Simulation summary

O vacancy near the interface of orthorhombic Hf0.5Zr0.5O2(100) on amorphous Al2O3, in the amorphous Al2O3, 0.0 Å away from interface 1 by r2SCAN (remark: one site in one model; a lower structure may be missing; the same calculation in HSE06 missed its lab check) → Et − EV (+2/+1, o-Hf0.5Zr0.5O2) 3.41 eV